First-principles data

## ordered In0.5Al0.5P (space group P-4m2, no. 115), Ba at the Al position, chemical potentials referenced to the elemental phases
HSE06 results
remark: not checked against measurements
formation energy with the Fermi level at midgap: 1.62 eV
preferred defect charge q with the electron chemical potential at mid-gap: -1 e
formation energy at the VBM for charge state +2: 1.85 eV
formation energy at the VBM for charge state 0: 2.08 eV
formation energy at the VBM for charge state -1: 2.75 eV